With r²SCAN+rVV10, we obtain for KBaP in #189 a theoretical density of 3.56 g/cm³, an energy relative to competing phases of 42 meV per atom and a cohesive energy of 3.08 eV/atom.
Calculations on Na2CdSiO4 in #121 with DFT-r2SCAN yield a theoretical density of 3.86 g/cm³, an energy relative to competing phases of 45 meV per atom and a cohesive energy of 4.58 eV/atom.
With DFT (LDA), we obtain for Y2ZrO5 in P-1 a theoretical density of 5.62 g/cm³.
Calculations on NaGeP in P63mc with DFT-r2SCAN yield a theoretical density of 3.26 g/cm³ and an energy relative to competing phases of -23 meV per atom.
With r²SCAN+rVV10, we obtain for KBiHgSe3 in #63 a theoretical density of 6.60 g/cm³, an energy relative to competing phases of 42 meV per atom and a cohesive energy of 2.71 eV/atom.
With DFT-PBE, we obtain for TcPdAl2 in Fm-3m a theoretical density of 7.61 g/cm³, an energy relative to competing phases of 42 meV per atom, a cohesive energy of 4.99 eV/atom and a N(EF) of 0.35 per eV per atom.
With DFT-r2SCAN, we obtain for Y2Pd6B in #123 a theoretical density of 9.36 g/cm³, an energy relative to competing phases of 48 meV per atom, a cohesive energy of 5.14 eV/atom and a N(EF) of 0.39 per eV per atom.
With rev-vdW-DF2, we obtain for Sr2Bi2IBr in #129 a theoretical density of 6.58 g/cm³, an energy relative to competing phases of 5 meV per atom and a N(EF) of 0.17 per eV per atom.
In the lab, Ag2HgSnS4 (orthorhombic) shows a density of 5.774 g/cm³ (calculated from lattice parameters, X-ray). Calculations on Ag2HgSnS4 in #121 with DFT-r2SCAN yield a theoretical density of 5.57 g/cm³ and a cohesive energy of 2.96 eV/atom.
With r²SCAN+rVV10, we obtain for SnI2Cl4 in #29 a theoretical density of 3.39 g/cm³, an energy relative to competing phases of 27 meV per atom and a cohesive energy of 2.48 eV/atom.
With DFT-r2SCAN, we obtain for K3Lu(BO3)2 in #62 a theoretical density of 4.04 g/cm³, an energy relative to competing phases of 13 meV per atom and a cohesive energy of 5.70 eV/atom.
With DFT-r2SCAN, we obtain for ε-copper(I) antimonide a theoretical density of 8.90 g/cm³, an energy relative to competing phases of 101 meV per atom, a cohesive energy of 3.46 eV/atom and a N(EF) of 0.25 per eV per atom.
In the lab, Ta2O5 (phase not stated) shows a density of 8.2 g/cm³ (given as specific gravity). In the lab, Ta2O5 (rhombic) shows a cohesive energy of 7.1745 eV per atom (0 K). With r²SCAN+rVV10, we obtain for Ta2O5 in C2 a theoretical density of 9.62 g/cm³, an energy relative to competing phases of 401 meV per atom and a cohesive energy of 7.15 eV/atom.
Experiment gives CaSnO3 (perovskite type, Pnma) a density of 5.572 g/cm³ (X-ray cell volume). With DFT-r2SCAN, we obtain for calcium tin oxide in #63 a theoretical density of 5.64 g/cm³ and a cohesive energy of 5.24 eV/atom.
With DFT-r2SCAN, we obtain for CaBe2N2 in #164 a theoretical density of 3.14 g/cm³, an energy relative to competing phases of 93 meV per atom and a cohesive energy of 5.03 eV/atom.
When Bi2Se3 (R-3m) is measured, the density is 7.7 g/cm³ (293 K). With r²SCAN+D4, we obtain for orthorhombic bismuth triselenide a theoretical density of 7.56 g/cm³ and an energy relative to competing phases of 12 meV per atom.
With r²SCAN+D3, we obtain for BiIBrCl in #62 a theoretical density of 5.09 g/cm³.
Calculations on CoRu2Ga3Ge2 in #2 with DFT-r2SCAN yield a theoretical density of 8.82 g/cm³, an energy relative to competing phases of 45 meV per atom and a cohesive energy of 4.48 eV/atom.
With r²SCAN+rVV10, we obtain for Rb3TlCl4 in #166 a theoretical density of 4.34 g/cm³ and a cohesive energy of 3.27 eV/atom.
With r²SCAN+rVV10, we obtain for In13N3 in R3m a theoretical density of 7.14 g/cm³, a cohesive energy of 3.06 eV/atom and a N(EF) of 0.26 per eV per atom.
Calculations on Ba2PtZnGe2 in P-6m2 with DFT-r2SCAN yield a theoretical density of 6.96 g/cm³, an energy relative to competing phases of 80 meV per atom, a cohesive energy of 3.89 eV/atom and a N(EF) of 0.66 per eV per atom.
Calculations on Cs2PbHgBr6 in #225 with r²SCAN+rVV10 yield a theoretical density of 5.15 g/cm³, an energy relative to competing phases of 23 meV per atom and a cohesive energy of 2.75 eV/atom.
Calculations on Nb4CuSn2B in #140 with DFT-PBEsol yield a theoretical density of 8.68 g/cm³ and a N(EF) of 0.41 per eV per atom.
With DFT-r2SCAN, we obtain for LuCuO2 in #166 a theoretical density of 7.76 g/cm³, an energy relative to competing phases of 29 meV per atom and a cohesive energy of 6.05 eV/atom.
With r²SCAN+rVV10, we obtain for La2RuI2 in #164 a theoretical density of 6.09 g/cm³ and a cohesive energy of 4.61 eV/atom.
Calculations on PrPdSb2 in P4/nmm with r²SCAN+rVV10 yield a theoretical density of 8.18 g/cm³, an energy relative to competing phases of 0 meV per atom and a N(EF) of 0.62 per eV per atom.
Calculations on double perovskite Sr2CdWO6 in #14 with DFT-r2SCAN yield a theoretical density of 6.90 g/cm³, an energy relative to competing phases of -14 meV per atom and a cohesive energy of 5.60 eV/atom.
Experimentally, MoAl5 (phase not stated) has a density of 3.981 g/cm³ (X-ray). With DFT-r2SCAN, we obtain for MoAl5 in R-3c a theoretical density of 4.22 g/cm³, an energy relative to competing phases of 8 meV per atom, a cohesive energy of 4.19 eV/atom and a N(EF) of 0.23 per eV per atom.
Calculations on LiMnN2 in #194 with DFT-r2SCAN yield a theoretical density of 4.72 g/cm³, an energy relative to competing phases of 180 meV per atom and a cohesive energy of 3.96 eV/atom.
With DFT-r2SCAN, we obtain for ScBe12 in I4/mmm a theoretical density of 2.17 g/cm³, an energy relative to competing phases of 50 meV per atom, a cohesive energy of 3.94 eV/atom and a N(EF) of 0.18 per eV per atom.
Calculations on Zr2Pd2GaBi in #115 with DFT-r2SCAN yield a theoretical density of 8.87 g/cm³, an energy relative to competing phases of 5 meV per atom and a cohesive energy of 4.81 eV/atom.
Calculations on LiSr2Be(B2O5)(BO3) in P21/c with DFT-r2SCAN yield a theoretical density of 3.40 g/cm³, an energy relative to competing phases of 1 meV per atom and a cohesive energy of 6.27 eV/atom.